Calculated properties

r2SCAN+U run on layered LiFe(SO4)(OH) finished: stiffness coefficient c11 = 75.6 GPa, stiffness coefficient c12 = 34.9 GPa, stiffness coefficient c13 = 40.3 GPa, stiffness coefficient c22 = 118 GPa, stiffness coefficient c23 = 52.5 GPa, stiffness coefficient c33 = 108 GPa
r2SCAN run on Ir7Si (No. 225) finished: stiffness coefficient c11 = 569 GPa, stiffness coefficient c12 = 245 GPa, stiffness coefficient c44 = 245 GPa
r2SCAN run on Ag4SiSe4 (No. 8) finished: stiffness coefficient c46 = 2.5 GPa
r2SCAN run on K6Be4O(CO3)6 (R-3) finished: stiffness coefficient c15 = 1.4 GPa